DFT results

compound & symmetry & case & theory & remark & result \\
\hline
Fe$_{2}$CoNi intermetallic & P4/mmm & -1.5% [100] uniaxial strain & PET-OMat-S (machine-learned potential) & - & ΔE vs. the undeformed cell 0.751 meV per atom; uniaxial tensile stress (negative in compression) -1.181 GPa \\
RbPb$_{2}$PBr$_{2}$ & P$\bar{6}$m2 & (0001)-plane biaxial strain: +1% & r2SCAN & - & ΔE vs. the undeformed cell 0.973 meV per atom; avg. in-plane stress (+ = tension) 0.501 GPa \\
GaAlAsSb & P3m1 & +0.8% [0001] uniaxial strain & LDA & - & ΔE vs. the undeformed cell 0.656 meV per atom; uniaxial tensile stress (negative in compression) 1.027 GPa \\
lead hafnium tin oxide (Pb$_{2}$HfSnO$_{6}$) & I4/m & (100)-plane biaxial strain: -0.8% & PBEsol & - & ΔE vs. the undeformed cell 1.827 meV per atom; avg. in-plane stress (+ = tension) -2.495 GPa \\
ordered Ge$_{0.9}$Si$_{0.1}$ & I$\bar{4}$m2 & (001)-plane biaxial strain: -2.4% & r2SCAN & - & ΔE vs. the undeformed cell 12.82 meV per atom; avg. in-plane stress (+ = tension) -3.774 GPa \\
tungsten telluride (WTe$_{2}$) & - & freestanding sheet, uniaxial strain of -0.8% in the sheet plane, transverse to the shortest primitive vector & CHGNet 0.3.0 (machine-learned potential) & - & ΔE vs. the undeformed cell 0.289 meV per atom; uniaxial stress (tension positive) -0.327 N/m \\
Ti$_{2}$SiGeN$_{4}$O$_{2}$ & P1 & (001)-plane biaxial strain: -0.5% & MACE-MPA-0 (machine-learned potential) & - & ΔE vs. the undeformed cell 0.282 meV per atom; avg. in-plane stress (+ = tension) -0.576 GPa \\
WMoSSe$_{3}$ & Cm & (100)-plane biaxial strain: -0.8% & PET-OMat-S+D3(BJ) (machine-learned potential) & - & ΔE vs. the undeformed cell 1.786 meV per atom; avg. in-plane stress (+ = tension) -1.863 GPa \\
ordered AlP$_{0.75}$As$_{0.25}$ & R3m & -1% [1$\bar{1}$00] uniaxial strain & GFN1-xTB (tight binding) & - & ΔE vs. the undeformed cell 0.641 meV per atom; uniaxial tensile stress (negative in compression) -0.961 GPa \\
barium lanthanum niobium oxide (Ba$_{2}$LaNbO$_{6}$) & C2/m & (001)-plane biaxial strain: -1% & PET-OMAD-S+D3(BJ) (machine-learned potential) & - & ΔE vs. the undeformed cell 1.191 meV per atom; avg. in-plane stress (+ = tension) -1.268 GPa \\
copper (Cu) & Fm$\bar{3}$m & biaxially strained by +1.6% in the (001) plane, cell otherwise fixed & PBE & doubtful & ΔE vs. the undeformed cell 5.373 meV per atom \\
SrCa$_{3}$Hg$_{2}$Sn$_{2}$ intermetallic & P$\bar{4}$m2 & +3% [001] uniaxial strain & PBE & doubtful & ΔE vs. the undeformed cell 5.067 meV per atom \\